Simulation summary

B2 RuAl (uniaxial [110] strain of -0.8%) was studied in SevenNet-l3i5 (machine-learned potential), where its energy difference ΔE with respect to the unstrained lattice equals 0.434 meV per atom and its tension-positive uniaxial stress equals -1.286 GPa.

TaAl2 (I4/mmm) was studied in LAK, where its DOS within ~0.2 eV of EF equals 0.680 states/eV per atom and its average Fermi velocity equals 5.239 10⁵ m/s.